Simulation summary

PbSb2O6-type strontium metaantimonate, -3.6% biaxial strain in the (0001) plane, other dimensions held | PBE | nearest-neighbor distance averaged over all atoms: 2.046 Å | minimum first-shell coordination distance d_min of Sb: 1.990 Å | maximum first-shell bond length around antimony: 1.990 Å
Sc2Y2AlN5 (space group R3m), on the lattice of Sc2In2AlN5 | PBEsol | nearest-neighbor distance averaged over all atoms: 2.216 Å | average Y-site bond length (6 nearest neighbors): 2.317 Å
Sn₂PtSSe₅, freestanding sheet, +1.5% biaxial strain in its plane | PBEsol | nearest-neighbor distance averaged over all atoms: 2.566 Å | separation of the outermost nuclei along the surface normal: 3.185 Å | minimum first-shell coordination distance d_min of Pt: 2.430 Å | maximum first-shell bond length around platinum: 2.514 Å
hcp Li (space group P63/mmc), +3.6% biaxial strain in the (11-20) plane, other dimensions held | PBEsol | nearest-neighbor distance averaged over all atoms: 3.060 Å | minimum first-shell coordination distance d_min of Li: 3.060 Å | maximum first-shell bond length around lithium: 3.162 Å
ilmenite sodium antimonate, +1% biaxial strain in the (0001) plane, other dimensions held | PBEsol | nearest-neighbor distance averaged over all atoms: 2.074 Å | minimum first-shell coordination distance d_min of Sb: 2.008 Å | maximum first-shell bond length around antimony: 2.036 Å
In₂Ga₂SbP₃ (space group Cmm2, no. 35), +3.6% shear strain between [100] and [010] | PBE | nearest-neighbor distance averaged over all atoms: 2.502 Å | minimum first-shell coordination distance d_min of P: 2.438 Å | maximum first-shell bond length around phosphorus: 2.608 Å
Ga4Al2N3As3 (space group P3m1), -3% biaxial strain in the (0001) plane, other dimensions held | r2SCAN | nearest-neighbor distance averaged over all atoms: 2.073 Å | minimum first-shell coordination distance d_min of Ga: 1.934 Å | maximum first-shell bond length around gallium: 2.366 Å
MgSnO₂ (space group P4mm, no. 99), on the lattice of CdSnO2 | PBE+D3(BJ) | nearest-neighbor distance averaged over all atoms: 2.080 Å | average Mg-site bond length (4 nearest neighbors): 2.026 Å
gallium selenide, freestanding sheet, +1% uniaxial strain along a shortest lattice vector | PBE | nearest-neighbor distance averaged over all atoms: 2.483 Å | separation of the outermost nuclei along the surface normal: 4.808 Å | minimum first-shell coordination distance d_min of Ga: 2.470 Å | maximum first-shell bond length around gallium: 2.503 Å | transverse in-plane strain ε_trans: -0.230 %
Yb₂SO (space group P4/mmm, no. 123), +2% biaxial strain in the (001) plane, other dimensions held | PBE (remark: doubtful) | nearest-neighbor distance averaged over all atoms: 2.636 Å | minimum first-shell coordination distance d_min of O: 2.636 Å | maximum first-shell bond length around oxygen: 2.672 Å
WGeSi (space group I4mm), +3.38% shear strain between [100] and [001] | PBEsol | nearest-neighbor distance averaged over all atoms: 2.611 Å | minimum first-shell coordination distance d_min of W: 2.603 Å | maximum first-shell bond length around tungsten: 2.728 Å
CdZnGe2O6 (space group R3), on the lattice of CdZnSn2O6 | PBE | nearest-neighbor distance averaged over all atoms: 2.001 Å | average Ge-site bond length (6 nearest neighbors): 2.012 Å